Calculated properties

## HfO$_{2}$:Gd (Pca2₁, 12.5% cation-site substitution, 3.12% of O sites vacant for charge balance), biaxially strained (-2%) (111) film, single Hf$_{28}$Gd$_{4}$O$_{62}$ SQS, coherent polarization reversal through the tetragonal structure
HSE06 on r2SCAN+rVV10 geometries results
remark: not checked against measurements; the tetragonal structure is distorted; the reversed state isn't stable
ΔE‡ to reach the t phase: 35.1 meV per formula unit

## an extra W atom in amorphous Zr2Al2O7, charge +3, mean over cells' lowest sites
DFT (r2SCAN) results
remark: this method missed its lab check; a learned potential made the glass
shortest interatomic distance from W: 1.93 Å

## clean gold (111) surface, ordered monolayer of the alcohol C10H5F17O (R-OH → RO* + ½ H2, R = 1H,1H,2H,2H-perfluorodecyl), coverage 2.75 molecules nm⁻², 1 per surface cell
rev-vdW-DF2 results
remark: this kind of calculation missed its lab check; without the herringbone reconstruction
height of the monolayer's topmost atom above that of the uncoated surface, excluding hydrogen atoms: 11.7 Å

## amorphous HfO$_{2}$ with a surface OH density of 6.7 nm⁻², surface O atom (bonded to 3 Hf, and to B of the adsorbate; 3.6 Å below the adsorbate-free surface's top heavy atom) beside intact adsorbed BH3, at a coverage of 0.84/nm²
r2SCAN on r2SCAN+rVV10 geometries results
remark: one small patch, and a learned potential made the glass
initial-state Bader charge of O (no core hole): -1.46 e
final-state partial charge on O from Bader analysis, including the charge of the core hole: -0.87 e

## oxidative reaction of H$_{2}$O$_{2}$ with the Si–H bond of Si(GeH$_{3}$)(SiH$_{3}$)$_{2}$–H (a molecular model of SiGe) in aqueous medium, stepwise oxidation mechanism, 3 additional explicit waters, etchant concentration 1 mol/L
LC-ωPBE-D3(BJ)/SMD//B3LYP-D4 results
remark: this method missed its lab check; in ωB97M-V/SMD it lies below a neighboring minimum, so is no barrier from that side
free energy of activation from the separated reactants to the first transition state at 25 °C (Si–O bond formation with 2 hydrogen transfers): 109.9 kJ mol⁻¹

## Cl/AlN(10$\bar{1}$0) with 2.2 Cl atoms nm⁻² adsorbed on the originally clean surface, simulation cell with a 0.93 nm² cross-section parallel to the surface
rev-vdW-DF2//r2SCAN+rVV10 results
shift of the vacuum level from the unmodified surface, relative to the potential deep in the slab: 1.08 eV

## ZrCl$_{4}$ on GaAs(110) with OH on all top Ga sites and H on all top As sites, one per site, undissociated, 0.74 molecules/nm²
r2SCAN+rVV10 results
remark: the surface is metastable, as it has a lower form; at best metastable, as a reacted form is lower in r2SCAN+rVV10
shortest Zr(adsorbate)-O(surface) bond length: 2.25 Å
largest Δr(Zr–Cl) upon adsorption: 0.189 Å

## amorphous In-Ga-Zn-O (In:Ga:Zn = 1:3:6), O atom (bonded to 4 Zn; 2.58 Å from the defect) at an O vacancy holding one H (charge -1; as H on metal; the missing O was bonded to 1 Ga and 3 Zn; nearest metals Zn at 1.5 Å, Ga at 1.7 Å, Zn at 2.0 Å, Zn at 2.3 Å and Ga at 3.4 Å)
HSE06 on r2SCAN geometries results
remark: such values missed their lab check; a learned potential made the glass; metals trap two of the electrons, and in HSE06 such forms are almost never as stable as charge +1; the sign means little, as η is near 1
¹⁷O QCC (C_Q): 2.54 MHz

## In–N bond cleavage in In(NH$_{2}$)$_{2}$(NH$_{3}$)-NHIn(NH$_{2}$)$_{2}$(NH$_{3}$) (a cluster model of InN) by OH⁻ in aqueous solution, reactants plus 3 explicit H2O, etchant conc. 1 M, hydrolysis route
LC-ωPBE-D3(BJ)/SMD//B3LYP-D4 results
remark: this method missed its lab check; the metal has fewer neighbors than in many solids, so may react far more easily than its film; the metal may hold too few waters; ωB97M-V's barriers on metals are below measured ones; forms with a further bridge, which can be much lower, were left out
ΔG‡ at 25 °C (maximum rise in G from the reactants or any prior minimum): 44.5 kJ mol⁻¹
base-10 logarithm of the per-bond Eyring rate in s⁻¹ at 25 °C and an etchant concentration of 1 mol L⁻¹: 5.0

## bare Cu(110), band of the Mo-O stretch of O bonded to two Cu and Mo (one mode per cell) at the reacting site after the step MoO2Cl2 → MoO2Cl* + Cl*, 1.1 nm² cell
r2SCAN+rVV10 results
remark: such values missed their lab check in r2SCAN+rVV10; the product may have lower forms
harmonic wavenumber: 735 cm⁻¹

## BeSe in F$\bar{4}$3m, shear plane (111), shear direction [11$\bar{2}$], remaining stresses zero
DFT (r2SCAN) results
d(Be–Se) of the most stretched bond at shear strain γ = 17.5%: 2.267 Å
d(Be–Se) of the most stretched bond at shear strain γ = 21%: 2.279 Å
d(Be–Se) of the most stretched bond at shear strain γ = 24.5%: 2.292 Å
d(Be–Se) of the most stretched bond at shear strain γ = 28%: 2.307 Å
d(Be–Se) of the most stretched bond at shear strain γ = 31.5%: 2.324 Å
d(Be–Se) of the most stretched bond at shear strain γ = 35%: 2.343 Å

## BN in F$\bar{4}$3m, Zn interstitial, electrically neutral
PBEsol (partly with r2SCAN force constants) + T-matrix and Boltzmann transport results
remark: the same calculation in r2SCAN missed its lab check; from a small supercell, whose images affect the defect strongly
defect concentration n$_{d}$ that lowers κ$_{L}$ by 10% at room temperature: 1.4e+18 per cm³
defect concentration n$_{d}$ that lowers κ$_{L}$ by 50% at room temperature: 2.3e+19 per cm³

## SiH3SiH2SiH2 adsorbed on Ru/Si-terminated CsCl-type RuSi(110) precovered with 6.2 CO per nm², 0.97 nm² of surface per periodic cell
RPBE//rev-vdW-DF2 results
remark: the same calculation in rev-vdW-DF2 missed its lab check on clean surfaces; an adsorbate has partly split
coverage-induced change in adsorption energy from the clean surface (positive if weaker): 2.05 eV

## gaseous Y(NEtMe)2(OH), name: bis(ethylmethylamido)(hydroxo)yttrium
r2SCAN-D4//ωB97X-D3(BJ) results
remark: not checked against measurements
first vertical ionization energy: 6.69 eV
IE_ad (rearranged cation structure): 6.41 eV
E(neutral) − E(anion) with both at the neutral equilibrium geometry: 0.29 eV
adiabatic EA: 0.49 eV
VDE of the anion: 0.74 eV

## gaseous Sn(SiMe3)Cl3, name: trichloro(trimethylsilyl)tin
binary-encounter-Bethe (BEB) theory on Hartree-Fock orbitals with an ωB97M-V threshold results
remark: this method missed its lab check
total electron ionization (EI) cross-section maximum: 23.7 Å²

## ZrHfO$_{4}$ in Pc, defect pair of a H interstitial and an Y substitutional on Hf, ordered alloy, ground-state structure in each charge state
DFT (r2SCAN) results
remark: one charge would lose its carrier to a band; not checked against measurements
(+1/0) CTL above the VBM: -0.15 eV
pressure derivative of the (+1/0) level position above the valence-band maximum: -6 meV/GPa
pressure coefficient of E$_{C}$ − ε(+1/0): 19 meV/GPa

## amorphous In-Ga-Zn-O (In:Ga:Zn = 3:1:2), In atom (neighbours O at 2.06, 2.06, 2.11, 2.22 and 2.25 Å; nearest metal Zn at 3.11 Å; 2.53 Å from the defect) at interstitial H (charge +1; as a hydroxyl; nearest metals Zn at 2.5 Å, In at 2.5 Å, In at 2.8 Å, In at 2.9 Å and Ga at 2.9 Å)
HSE06 on r2SCAN geometries results
remark: such values missed their lab check, which had only other elements; a learned potential made the glass
C_Q (e²qQ/h) of ¹¹⁵In: 342 MHz
asymmetry η$_{Q}$ of the quadrupole coupling tensor: 0.63

## H-decorated V_O near the interface between the (001) face of monoclinic HfO$_{2}$ and amorphous SiO$_{2}$, distance from interface 1 into the amorphous SiO$_{2}$: 2.0 Å
TASK results
remark: one site in one model; includes a wider rearrangement of the stack; the same calculation in HSE06 missed its lab check
trap level E$_{t}$(+1/-1) above E$_{V}$ of monoclinic HfO$_{2}$: 4.58 eV

## bare Ir(111) surface, C atom (bonded to 2 H, N and C; one of 4 alike) of intact adsorbed Hf(NEtMe)4, at a coverage of 0.63/nm²
PBEsol ΔSCF on r2SCAN+rVV10 geometries results
remark: its lab check passed, but had no case like this; a charge-transfer final state, so the main line may lie higher
C 1s BE (vs. E$_{F}$, one-point calibration to experiment): 285.53 eV

## bare monoclinic WO3(001), ordered monolayer of the phosphonic acid C6H2F5O3P (R-PO(OH)2 → RPO3H* + H*, R = pentafluorophenyl, H* on a surface anion), 3.69 molecules per nm², 2 per cell
optB88-vdW on rev-vdW-DF2 geometries results
remark: this kind of calculation missed its lab check; such changes were mostly too negative; protons moved, so the layer isn't quite the equation's product
ΔΦ (vacuum level shift, no band bending): -0.55 eV

## vacuum-separated HfO$_{2}$ (001) slab containing 6 cation layers and constructed from the monoclinic structure (space group P21/c), 2 × 1 lateral supercell, no passivation, Al_Hf ×1 and F_O ×1 per 53 Å² cell, dopants in the mid-slab layers
PBEsol on r2SCAN+rVV10 geometries results
remark: not checked against measurements
ΔE$_{sol}$ per Al dopant, α-Al2O3 + HF → m-HfO$_{2}$ + H$_{2}$O: 0.277 eV per Al
magnitude of the dopant-induced change in the vacuum potential step across the slab: 0.01 eV

## SiO2 on Si3N4, N atom (bonded to 3 Si at 1.73 to 1.79 Å; 2.5 Å from the defect's centre; 3.2 Å into the amorphous Si3N4 from the interface) at interstitial O (charge -2; 2.6 Å into the amorphous Si3N4 from the interface) in a stack
HSE06 ΔSCF results
remark: atoms' shifts narrowly missed their lab check; one small model of the interface
ΔE$_{B}$(N 1s) relative to the same atom in the defect-free system: -2.10 eV

## β-Si$_{3}$N$_{4}$(10$\bar{1}$0) slab terminated by 4.5 NH$_{2}$ and 4.5 NH per square nanometer of surface, surface N atom (bonded to 2 H and Si, and to Ga of the adsorbate; donating 2 H bonds to N; 0.1 Å above the adsorbate-free surface's top heavy atom) beside intact adsorbed GaMe3, at a coverage of 0.76/nm²
HSE06 ΔSCF on r2SCAN+rVV10 geometries results
remark: its lab check passed, but had no case like this
N 1s binding energy (referenced to the vacuum level of the adsorbate-free surface, calibrated to one measured line): 402.62 eV
N 1s CLS relative to the substrate component: 1.22 eV

## 3C-SiC in F-43m, vacancy of C next to interstitial H, 3C polytype, charge +1, Cs but nearly C2v symmetry
DFT (r2SCAN) results
shortest defect bond length d_H-Si from a single-k-point calculation in the 90-site supercell: 1.619 Å
total magnetic moment (spin contribution): 0 Bohr magnetons